crystal  system  theory  remark  ¹¹⁵In nuclear quadrupole coupling constant (C_Q) [MHz]
low-density amorphous InGaZnO4 (5.24 g/cm³)  In atom (bonded to 5 O; 3.67 Å from the defect) at interstitial H (charge +1; as a hydroxyl; nearest metals Zn at 2.4 Å, In at 2.5 Å, In at 2.7 Å, In at 2.7 Å and Zn at 3.6 Å)  HSE06 on r2SCAN geometries  such values missed their lab check, which had only other elements; a learned potential made the glass  325